Calculated properties

tetragonal Ru3GaGe2(110) surface in P4/mmm, no. 123 was studied in DFT-r2SCAN, where its vacuum work function equals 4.8 eV.
Within DFT-r2SCAN, the (321) surface of tetragonal Mo5Si3 in I4/mcm is found to have a vacuum work function of 4.4 eV.
Within DFT-r2SCAN, trigonal NbV3Cr4Al4(11-21) surface in P-3m1, no. 164 is found to have a vacuum work function of 4.3 eV.
Within DFT-r2SCAN, the (100) surface of FeGa in Pnma is found to have a vacuum work function of 4.3 eV.